First-principles data

HfGeSi<sub>2</sub>O<sub>8</sub> in P3, +1.6% (0001) biaxial strain
functional: DFT-PBEsol
electron effective mass: 0.67 m₀

Ga<sub>2</sub>HgS<sub>2</sub>Se<sub>2</sub> in P1
functional: DFT (r2SCAN)
lattice parameter along the a axis: 5.684 Å
b-axis lattice constant: 5.723 Å
c-axis length: 6.593 Å
mass density: 5.428 g cm⁻³
average nearest-neighbor distance ⟨d<sub>NN</sub>⟩: 2.368 Å

Cs2RuCl5Br in I4mm, +1.5% uniaxial strain along [100], other dimensions held
functional: DFT-PBEsol
net magnetization: 0.22 Bohr magnetons per atom

W<sub>2</sub>ZnMgO<sub>8</sub> in P2
functional: DFT-PBEsol
lattice parameter along the a axis: 4.683 Å
b-axis lattice constant: 5.698 Å
c-axis length: 4.930 Å
mass density: 7.389 g cm⁻³
average nearest-neighbor distance ⟨d<sub>NN</sub>⟩: 1.881 Å
conventional unit cell angle β: 90.50 °

Mn<sub>2</sub>Al<sub>7</sub> in C2/m
functional: PET-OMat-S (machine-learned potential)
remark: without LO-TO splitting
maximum zone-center phonon frequency (no LO-TO splitting): 377 cm-1

TaScP<sub>2</sub> in P4/mmm
functional: DFT (LDA)
near-Fermi-level density of states (DOS, window half-width ≈ 0.2 eV): 0.497 states/eV per atom
average Fermi velocity: 6.680 10⁵ m/s

Cu<sub>2</sub>MoB<sub>4</sub> in Immm, [010] axis strained uniaxially by +1.5%
functional: DFT-PBEsol
volume per atom: 8.8 Å^3/atom

Hf3TiRh4Ge4 in Pm
functional: PET-OMat-S (machine-learned potential)
enthalpy of formation: -0.86 eV atom⁻¹